Computed values

amorphous SiO2 with 4.1 OH per nm², tricarbonyl(trimethylenemethane)ruthenium adsorbed on a full inhibitor layer of butanoic acid (bound by nPrCOOH + OH* → C4H7O2* + H2O; 3.4 per nm²), less one molecule per cell,, 1.45 nm² cell by transition-state theory on rev-vdW-DF2//r2SCAN+rVV10 (remark: not checked against measurements; one patch of a glass that a learned potential made; the slab has a lower form; with estimated vibrations) => log10(k_des/s⁻¹) for molecular desorption at 150 °C 12.4
clean TiN(100) surface, bis(cyclopentadienyl)dihydridomolybdenum adsorbed on a full inhibitor layer of aniline (bound by aniline → C6H6N* + ½ H2; 4.5 per nm²), less one molecule per cell,, slab cell with a surface area of 1.78 nm² by transition-state theory on r2SCAN+rVV10 (remark: not checked against measurements; with estimated vibrations) => log10(k_des/s⁻¹) for molecular desorption at 150 °C 12.2
bare W(110), HfI4 adsorbed on a full inhibitor layer of 3-hexyne (bound by hexyne → C6H9* + ½ H2; 3.4 per nm²), 1.48 nm² cell by transition-state theory on optB88-vdW//r2SCAN+rVV10 (remark: not checked against measurements; with estimated vibrations) => log10(k_des/s⁻¹) for molecular desorption at 150 °C 10.4, log10(k_des/s⁻¹) for molecular desorption at 250 °C 11.8, log10(k_des/s⁻¹) for molecular desorption at 350 °C 12.8
β-Si3N4(0001) with 6.0 Si-H and 6.0 NH per nm², (dimethylamino)trimethylsilane adsorbed, 1.50 nm² cell by transition-state theory on r2SCAN+rVV10 (remark: not checked against measurements) => log10(k_des/s⁻¹) for molecular desorption at 150 °C 12.2